Computed values

r2SCAN meta-GGA gives carbon-doped BP (F-43m) with a dopant concentration of 6.7×10²⁰ atoms/cm³ (1.56% of the phosphorus replaced) (periodic array of neutral dopants, at the undoped r2SCAN lattice, no spin-orbit coupling) (remark: not checked against measurements) a Fermi level below the valence band edge of 0.226 eV and a Fermi level below the conduction band edge of 1.622 eV.
LAK on r2SCAN geometries gives an In atom (bonded to 4 O and 1 H; to 5 O without the defect; 2.03 Å from the defect) at an O vacancy holding one H (charge +1; as H on metal; the missing O was bonded to 2 In and 2 Zn; nearest metals Zn at 2.0 Å, Zn at 2.0 Å, In at 2.2 Å, In at 2.9 Å and Zn at 3.2 Å) in a-In-Zn-O (cation ratio In:Zn = 1:5) (remark: such values missed their lab check, which had only other elements; a learned potential made the glass) a quadrupole coupling C_Q of ¹¹⁵In of -311 MHz.
r2SCAN with HSE06 band edges gives Bi on Ga's site in zinc-blende GaP [F-43m] (in the growth that favours it most, with chemical potentials relative to the elements of 0 eV for Bi and -1.05 eV for Ga) (remark: not checked against measurements) a formation energy with Fermi level at valence band top (charge +2) of 0.76 eV, a formation energy with Fermi level at valence band top (charge +1) of 1.13 eV, a formation energy with Fermi level at valence band top (charge 0) of 2.15 eV, a formation energy with Fermi level at valence band top (charge -1) of 4.51 eV, a formation energy with Fermi level at valence band top (charge -2) of 6.98 eV and a formation energy with Fermi level at valence band top (charge -3) of 9.77 eV.
HSE06 (partly with r2SCAN force constants) + T-matrix and Boltzmann transport predicts that V on Al's site in alpha-Al2O3 [R-3c] (charge +2, no free-carrier scattering, averaged over directions) (remark: the same calculation in r2SCAN missed its lab check on dopants that give free carriers; the defect's scattering is probably a little low) has a threshold defect concentration (lowering the lattice thermal conductivity at 300 K by 10%) of 4.7e+19 cm⁻³ and a threshold defect concentration (lowering the lattice thermal conductivity at 300 K by 50%) of 8.9e+20 cm⁻³.
HSE06 ΔSCF on r2SCAN+rVV10 geometries predicts that an O atom (in Cl2H2O2V; bonded to H and V; accepting an H bond from O; one of 2 alike) of the adsorbed product of the step O-VOCl2* + H2O → O-VCl2(OH)2* (earlier: VOCl3 binds at O-H and loses Cl as HCl) on α-cristobalite SiO2(101) with 4.9 single silanols per nm² (coverage 0.61 per nm²) (remark: not checked against measurements; the product may have lower forms) has a core-level O 1s binding-energy shift (relative to O bonded to V in gaseous VOCl3) of -1.08 eV.
r2SCAN+rVV10 predicts that the etch step ClF3(g) → ClF2 (on 1 O) + F (on 1 Zr) (ClF3 breaking its Cl-F bond) on bare monoclinic ZrO₂(1̄11) slab (1.33 nm² cell) (remark: other bonds change too) has a change in the cell's outward dipole (at the transition state, from the surface before the step) of -0.49 e Å.
r2SCAN meta-GGA predicts that cleavage through a sheet of V on Ir sites in the (111) plane of Ir [Fm-3m] (3.91 V per nm² or 1 per 4 primitive cells of the plane, neutral cell, cut between atomic planes 2.22 Å apart) (remark: not checked against measurements) has a change in the rigid work of separation per V atom (from the pure crystal's) of 0.66 eV, a peak traction (in rigid separation) of 44.0 GPa and a relative change in the peak traction (from the pure crystal's) of 3.6 %.
r2SCAN-D4//ωB97X-D3(BJ) predicts that the gas-phase dissociation CoH(iPr-amd) → CoH + iPr-amd (iPr-amd: N,N'-diisopropylacetamidinato) (remark: not checked against measurements; the double hybrid and the other functionals disagree) has a bond dissociation energy at 0 K of 3.46 eV.
r2SCAN meta-GGA gives the H-decorated V_O near the interface between amorphous Al₂O₃ and the (2̄01) face of β-Ga₂O₃ (3.3 Å into the β-Ga2O3 from interface 1) (remark: one site in one model; the passivant doesn't stay bonded at the defect; not checked against measurements) a binding energy (positive if bound) relative to a free H atom (charge +2 before and after) of 1.72 eV and a binding energy (positive if bound) relative to a free H atom (Fermi level at the VBM of β-Ga2O3) of 3.84 eV.
r2SCAN with semicore states gives an O atom (bonded to 1 Ga and 2 Zn at 1.84 to 1.86 Å) in amorphous Ga-Zn oxide (Ga:Zn = 1:2) (defect-free, quenched sample 5) (remark: such values missed their lab check; a learned potential made the glass) a quadrupole coupling C_Q of ¹⁷O of 5.51 MHz.
PBEsol on HSE06 geometries gives an O vacancy (charge +1; spin moment 1 μB; 5.9 Å into the monoclinic HfO2 from the interface; nearest its centre are Hf at 2.1 Å, Hf at 2.2 Å and Hf at 2.2 Å) in a stack of monoclinic HfO2(001) on amorphous SiO2 (remark: atoms' shifts narrowly missed their lab check; one small model of the interface) an initial-state Hf 4f binding-energy shift caused by the defect (one atom 3.6 Å from the defect's centre, the higher in value of 2 sorts there) of 0.22 eV and an initial-state Hf 4f binding-energy shift caused by the defect (one atom 3.7 Å from the defect's centre) of 0.20 eV.
r2SCAN meta-GGA predicts that a N–S defect pair (Nᵢ–S_N) in wurtzite gallium nitride (in its lowest form at each charge) (remark: the pair may not be bound; not checked against measurements) has a transition level above valence band (+1/0) of 0.62 eV, a pressure coefficient of the transition level's height above the valence band (+1/0) of -3 meV/GPa and a pressure coefficient of the transition level's depth below the conduction band (+1/0) of 38 meV/GPa.
r2SCAN meta-GGA predicts that Br bound to the Si vacancy in trimolybdenum silicide (Mo₃Si) [Pm3̄n] (Br next to 12 Mo, including the vacancy's formation, Br taken from Br2 gas, removed Si referred to the pure element) (remark: not checked against measurements) has a solution energy (without zero-point energy) of 5.59 eV and a solution energy (with zero-point energy) of 5.60 eV.
r2SCAN meta-GGA gives the 15 O atoms (those within 4 Å of the defect) at an O vacancy (charge 0; the missing O was bonded to 2 Ga; nearest metals Ga at 1.7 Å, Ga at 1.7 Å, Zn at 2.7 Å, Ga at 2.9 Å and Zn at 3.1 Å) in amorphous In-Ga-Zn-O (In:Ga:Zn = 1:4:1) (remark: not checked against measurements; a learned potential made the glass) a mean initial-state O 1s binding-energy shift (relative to the same atoms without the defect) of 0.07 eV.
PBEsol + non-self-consistent spin-orbit coupling on rescaled r2SCAN geometries gives a suspended 1.09 nm diameter [100]-oriented nanowire of diplatinum silicide (Pt₂Si) [I4/mmm] (24 atoms per repeat, as Pt16Si8, 300 K, current along the wire) (remark: not checked against measurements) a ballistic conductance of 6.56 G₀, a ballistic conductance per cross-sectional area of 0.544 ×10¹⁵ S/m², a ratio to the bulk's ballistic conductance per area of 1.13 and a ratio to the bulk's conductivity (at the same constant relaxation time) of 0.535.
r2SCAN meta-GGA gives fluorine at the symmetric [001] tilt boundary Σ13 (510) of bcc tungsten (interstitial, 3.91 solute atoms per nm²) a shortest F-W distance of 2.18 Å, a Bader charge of the F solute of -0.83 e and an expansion normal to the boundary, relative to the clean one of 0.41 Å.
r2SCAN meta-GGA gives Ti at the Hf position (Ti_Hf) in ordered Hf₀.₅Zr₀.₅O₂ [Pc] (net spin 2 μB at charge +2 and 1 μB at charge +1) (remark: the same atoms are lower as another defect; one charge would lose its carrier to a band; the host itself traps this carrier about as well; this method missed its lab check) a transition level above valence band (+2/+1) of -0.24 eV and a transition level below conduction band (+2/+1) of 4.70 eV.
r2SCAN+rVV10//rev-vdW-DF2 gives the reaction Si2Cl6* → 2 SiCl3* on Si-terminated NbSi2(10-12) precovered with 7.8 Cl per nm² (1.53 nm² cell) (remark: the same calculation in rev-vdW-DF2 missed its lab check on clean surfaces' barriers; the surface itself rearranges; counts from the reactant's rearranged layer; the top may be too high, as its layer is in a higher form than the reactant's; the clean surface's value is doubtful; only an estimate, as no saddle converged) an energy of the transition state less that on the clean surface, both relative to the gas of 4.84 eV.
r2SCAN+rVV10 gives amorphous Si2N2O with 1.7 NH2, 3.4 OH and 3.4 NH per nm², after adsorbing 5.1 HCl per nm² (1.18 nm² cell) (remark: a rebuilt layer, which a real surface needn't reach; one patch of a glass that a learned potential made; the starting surface has a lower form) a highest occupied level of the slab's upper half (relative to vacuum) of -6.79 eV and a lowest unoccupied level of the slab's upper half (relative to vacuum) of -1.79 eV.
HSE06 ΔSCF on r2SCAN geometries predicts that an O atom (neighbours Zn at 2.02 Å (which has 3 O), Zn at 2.04 Å (4 O), In at 2.12 Å (5 O), In at 2.18 Å (5 O); 2.82 Å from the defect) at an O vacancy holding one H (charge +1; as H on metal; the missing O was bonded to 2 In and 2 Zn; nearest metals In at 1.9 Å, Zn at 2.0 Å, Zn at 2.4 Å, In at 2.6 Å and Ga at 3.5 Å) in amorphous In-Ga-Zn-O (In:Ga:Zn = 5:1:3) (remark: not checked against measurements; a learned potential made the glass; without the cell's charged background, about 0.2 eV higher per unit of positive charge) has a core-level O 1s binding-energy shift (relative to its element's mean in the defect-free film) of 0.44 eV.
r2SCAN meta-GGA gives the 11 O atoms (those within 4 Å of the defect) at an O vacancy (charge +2; the missing O was bonded to 1 In and 3 Zn; nearest metals Zn at 2.2 Å, In at 2.3 Å, Zn at 2.3 Å, Zn at 2.9 Å and Zn at 3.7 Å) in amorphous In-Ga-Zn oxide (In:Ga:Zn = 5:1:6) (remark: not checked against measurements; a learned potential made the glass; includes a lasting rearrangement of the glass; without the cell's charged background, about 0.2 eV higher per unit of positive charge) a mean initial-state O 1s binding-energy shift (relative to the same atoms without the defect) of 0.38 eV.
r2SCAN ΔSCF on r2SCAN+rVV10 geometries predicts that an F atom (in F3S, which has no bond to the surface; bonded to S; one of 3 alike) of reacted SF4 (split into F3S (with no bond to the surface) and F (on Hf)) on F-terminated m-HfO₂(1̄11) (18.3 F nm⁻²) (coverage 0.76 per nm²) (remark: not checked against measurements; the surface is metastable, as it has a lower form; other products may be lower) has a core-level F 1s binding-energy shift (relative to F bonded to S in gaseous SF4, a mean over 4 such atoms) of 1.98 eV, an initial-state part of the F 1s shift (relative to F bonded to S in gaseous SF4, a mean over 4 such atoms) of 3.11 eV and a final-state (screening) part of the F 1s shift (relative to F bonded to S in gaseous SF4, a mean over 4 such atoms) of -1.13 eV.
PBEsol on r2SCAN+rVV10 geometries predicts that an unsupported 6-cation-layer (100) slab cleaved from ferroelectric o-HfO₂ (Pca21) (polar axis c, 1×2 cell, bare, doped with 1 Nb for Hf and 1 N for O per 51 Å² cell, dopants in the second cation layer) (remark: the same calculation in r2SCAN+rVV10 missed its lab check; the doped film is only metastable; the doped film is only metastable with the dopants in the middle) has a segregation energy from the film's middle (negative if favorable) of -0.166 eV per Nb.
DD-PBE0 on HSE06 geometries predicts that a Sc–B defect pair (Sc_Si–B_C) in 4H-silicon carbide (4H polytype, charge -1, spin 1/2, on the hexagonal site of C and the quasi-cubic site of Si, about Cs symmetry, nucleus: Sc with 3 C at 2.11 to 2.15 Å and 1 B at 2.15 Å, part of the defect, 2.15 Å from the atom with the most spin) has a net spin on the atom (in its Voronoi cell) of 0.199 electrons.
LAK ΔSCF on r2SCAN geometries predicts that a Ga atom (with a share of the trapped electrons; neighbours O at 1.85, 1.88 and 1.88 Å; nearest metal In at 2.54 Å; 2.83 Å from the defect) at an O vacancy holding one H (charge -1; as H on metal; the missing O was bonded to 3 In and 1 Ga; nearest metals Ga at 1.8 Å, In at 2.2 Å, In at 2.4 Å, In at 2.7 Å and Ga at 2.8 Å) in amorphous In-Ga oxide (In:Ga = 1:2) (remark: not checked against measurements; a learned potential made the glass; metals trap two of the electrons, and in HSE06 such forms are almost never as stable as charge +1; includes a lasting rearrangement of the glass; without the cell's charged background, about 0.2 eV higher per unit of positive charge) has a core-level Ga 2p binding-energy shift (relative to its element's mean in the defect-free film) of -0.77 eV.
a collision-limit estimate on PBE0-D3(BJ) gives the gas-phase reaction TiPhCl3 → TiCl3 + Ph (remark: not checked against measurements) a log10 of an upper bound on the high-pressure rate constant in s⁻¹ (400 °C) of -0.2.
r2SCAN+rVV10 gives Cl adsorbed on clean In₀.₅Ga₀.₅As(110), coverage 12.3 nm⁻² (1.46 nm² cell) (remark: a rebuilt layer, which a real surface needn't reach; the alloy is an ordered stand-in) a mean Bader charge (added Cl bonded to 1 In) of -0.60 e and a mean Cl-In bond length (added Cl bonded to 1 In) of 2.385 Å.
DD-RSH-CAM gives Pt on Dy's site in Dy2O3 [Ia-3] (on the 24d site with 6 O neighbours at a mean 2.28 Å) (remark: a further charge may be stable) a lowest stable charge of -3 e.
LAK on r2SCAN geometries predicts that a Ga atom (bonded to 4 O; 2.63 Å from the defect) at interstitial H (charge -1; as a hydroxyl; nearest metals Ga at 2.5 Å, Ga at 2.6 Å, Ga at 2.6 Å, In at 2.8 Å and In at 2.8 Å) in amorphous In-Ga-Zn-O (In:Ga:Zn = 3:2:1) (remark: such values missed their lab check; a learned potential made the glass; it may ionize in a larger cell; metals trap two of the electrons, and in HSE06 such forms are almost never as stable as charge +1; includes a lasting rearrangement of the glass) has a quadrupole coupling C_Q of ⁷¹Ga of -18.5 MHz.
LAK on r2SCAN geometries gives a Zn atom (bonded to 4 O; 3.28 Å from the defect) at interstitial H (charge +1; as a hydroxyl; nearest metals Zn at 2.3 Å, Zn at 2.4 Å, Zn at 2.4 Å, Ga at 2.6 Å and Zn at 3.1 Å) in a-Ga-Zn-O (cation ratio Ga:Zn = 1:5) (remark: such values missed their lab check; a learned potential made the glass; includes a lasting rearrangement of the glass) a quadrupole coupling C_Q of ⁶⁷Zn of -6.0 MHz.
TASK gives H interstitial near the Ge(110) interface with GeO₂ (7.7 Å into the Ge from interface 1, bonded to 2 Ge at charge +1, bonded to 1 Ge at charge -1) (remark: one site in one model; a metastable level in HSE06; its depth differs with its charge; the same calculation in HSE06 missed its lab check) a transition level above valence band of Ge (0/-1) of 0.02 eV.
r2SCAN on r2SCAN+rVV10 geometries gives a C atom (in C6H8Ru; bonded to 2 H and 2 C; one of 2 alike) of reacted (benzene)(1,3-cyclohexadiene)ruthenium (split into C6H8Ru (on O and Ru) and C6H6 (with no bond to the surface)) on (0001) face of ruthenium with 25% of its hcp hollows filled by oxygen in a 2×2 superstructure (coverage 0.99 per nm²) (remark: other products may be lower) a Bader charge of C (ground state) of -0.01 e, a Bader charge of C (with the core hole, counting its charge) of -1.05 e and an adsorbate's gain of Bader electrons with the core hole (which overstates the charge transfer) of 0.72.